DFT results

r²SCAN gives AlNb₆Sb in Pm-3 (superlattice with a 1 + 1 repeat) a volume of 17.9 Å³/atom.

PBEsol predicts that ordered RuSi₀.₅Ge₀.₅ in R-3m (superlattice with a 2 + 2 repeat) has a volume of 12.9 Å³/atom.

PET-OMAD-S (machine-learned potential) gives La2Pt2CuAuZn4 in P21/m (2 + 2 superlattice) (remark: doubtful: it relaxed to a cell whose proportions differ from the given one's by over 8%) a volume of 18.8 Å³/atom.

r²SCAN gives ordered Ba₀.₅Sr₀.₅Ir in Pmc2₁ a volume of 29.3 Å³/atom.

PET-MAD-S 1.6 (machine-learned potential) predicts that GeLa₂PTe₂Y₂ in Cmmm (superlattice with a 3 + 3 repeat) has a volume of 29.4 Å³/atom.

N12 gives C₂Hf₂SSeZr₂ in P-6m2 (superlattice with a 1 + 1 repeat) a volume of 14.9 Å³/atom.

PBEsol+D3(BJ) gives ordered AlSb₀.₅As₀.₅ in Cmmm (superlattice with a 1 + 1 repeat) a volume of 26.5 Å³/atom.

MACE-MPA-0 (machine-learned potential) gives CoSnZn in Amm2 a volume of 17.1 Å³/atom.

PBEsol predicts that Mo₂Nb₃Ta₂ in R-3m has a volume of 16.8 Å³/atom.

r²SCAN gives BaCaPt4Bi2Sb2 in P21/m (2 + 2 superlattice) a volume of 24.6 Å³/atom.

PBEsol gives GaGd₃O in Pm-3m a volume of 20.8 Å³/atom.

BEEF-vdW gives AgAuTi₆ in Pm-3 (superlattice with a 1 + 1 repeat) a volume of 16.9 Å³/atom.

r²SCAN predicts that ordered Hf₀.₅Ti₀.₅Ag in Pmm2 (superlattice with a 3 + 3 repeat) has a volume of 18.1 Å³/atom.

PBEsol gives ordered Hf₀.₅Zr₀.₅B₂ in P6/mmm (superlattice with a 2 + 2 repeat) a volume of 9.9 Å³/atom.

r²SCAN predicts that TiNbCo4 in Pmma (2 + 2 superlattice) (remark: doubtful) has a volume of 12.7 Å³/atom.

PBEsol predicts that Br₂Cl₄CsRb in R-3m (superlattice with a 2 + 2 repeat) has a volume of 30.8 Å³/atom.